Calculated properties

MgZrTe3 [P21/m] by r2SCAN+rVV10 → calculated energy gap 0.0 eV
Li₂Mn₂GaTe₅ [P1] by r2SCAN → shear modulus of elasticity 7 GPa, Young's modulus E 19 GPa
InTaO2 [Pm] by r2SCAN → mass per unit volume 7.91 g/cm^3, energy relative to the most stable decomposition products 59 meV per atom, cohesive energy E_c 6.12 eV atom⁻¹, N(E_F) 0.16 per eV per atom
PtRh₂Se₅ [C2/m] by r2SCAN+rVV10 → V/N 19 Å³ per atom
Co₂PdPtGe₂ [P4mm] by r2SCAN → mass per unit volume 11.39 g/cm^3, energy relative to the most stable decomposition products 115 meV per atom, cohesive energy E_c 4.70 eV atom⁻¹, N(E_F) 0.27 per eV per atom
NaNi4O8 [C2/m] by r2SCAN (remark: the magnetic order is undecided) → largest local moment 0.31 Bohr magnetons, magnetization 0.10 T, unsigned degree of spin polarisation at E_F 100 %, energy advantage of parallel spin alignment over the best alternative arrangement 3.8 meV per magnetic atom
Ag₃Cu₄O₈ [C2/m] by r2SCAN → V/N 12 Å³ per atom
CuGa [P4/mmm] by r2SCAN → mass per unit volume 7.89 g/cm^3, cohesive energy E_c 3.44 eV atom⁻¹, N(E_F) 0.269 per eV per atom
RbNaS₂ [P6̄2m] by GW (G0W0@HSE06) → calculated energy gap 3.9 eV
Y₄ZrSi [Pbcm] by r2SCAN (remark: the magnetic order is undecided) → largest local moment 0.42 Bohr magnetons, magnetization 0.13 T, unsigned degree of spin polarisation at E_F 1 %, energy advantage of parallel spin alignment over the best alternative arrangement 2 meV per magnetic atom
Ba₄ZnScOsMoO₁₂ [P4/mmm] by r2SCAN+U+rVV10 → shear modulus of elasticity 88 GPa, Young's modulus E 222 GPa
LaBiO₄ [P2₁/c] by r2SCAN → total magnetic moment per atom 0.0 Bohr magnetons per atom
YPSe3 [Pnma] by r2SCAN+rVV10 → formation energy per atom -1.0 eV atom⁻¹
LaAg₃SnO₅ [P1̄] by r2SCAN+rVV10 → calculated E_g (direct) 0.56 eV
Zn₂Ga₃Ge₅ [P3̄m1] by r2SCAN → formation energy per atom 0.0 eV atom⁻¹
Th2Tc3Fe [C2/m], no spin by r2SCAN → V/N 19 Å³ per atom
Sn₃As₈ [I2₁3] by r2SCAN → V/N 32 Å³ per atom
MoSe₄ [P4/mmm] by r2SCAN+rVV10 → V/N 22 Å³ per atom
CoRuO2(BO3) [P21] by r2SCAN+U → largest local moment 2.47 Bohr magnetons, magnetization 0.00 T, unsigned degree of spin polarisation at E_F 0.00 %
CuSnOF₇ [Pc] by r2SCAN+rVV10 → mass per unit volume 4.53 g/cm^3, energy relative to the most stable decomposition products 19 meV per atom, cohesive energy E_c 3.67 eV atom⁻¹
CaPtOF₂ [Pmm2] by r2SCAN → mass per unit volume 7.14 g/cm^3, energy relative to the most stable decomposition products 99 meV per atom, cohesive energy E_c 5.12 eV atom⁻¹, N(E_F) 0.16 per eV per atom
ZnTiSb₂O₆ [P2₁/c] by r2SCAN+rVV10 → calculated energy gap 1.5 eV
Mg₃O₂Se [Cmc2₁] by r2SCAN+rVV10 → total magnetic moment per atom 0.0 Bohr magnetons per atom
Fe₃Co₄Al [R3̄m] by r2SCAN → total magnetic moment per atom 1.9 Bohr magnetons per atom
Cs2PtHg [Cmcm] by r2SCAN → mass per unit volume 7.39 g/cm^3, cohesive energy E_c 2.06 eV atom⁻¹, N(E_F) 0.144 per eV per atom
Mg₂(CH₂O₂N)(BO₃) [Ama2], (110) facet by r2SCAN → specific surface energy 0.6 J/m²
TaSiN₃ [Pca2₁] by r2SCAN → calculated energy gap 1.8 eV
Al2Se3 [Pnma] by r2SCAN+rVV10 → total magnetic moment per atom 0.0 Bohr magnetons per atom
TiGeF₈ [R3̄], start: r²SCAN by GW (G0W0@r2SCAN) → calculated energy gap 8.1 eV
HfMoO₄ [P2₁/c] by r2SCAN+U (remark: the magnetic order is undecided) → largest local moment 1.28 Bohr magnetons, magnetization 0.33 T, unsigned degree of spin polarisation at E_F 100 %, energy advantage of parallel spin alignment over the best alternative arrangement 0.0 meV per magnetic atom
W2O5I2 [C2/m], (001) surface, against: water by r2SCAN → E_vac − E_VBM (semilocal DFT) 5.84 eV, electron affinity χ from a semilocal functional 5.16 eV
half-Heusler ScPtSb by r2SCAN → V/N 21 Å³ per atom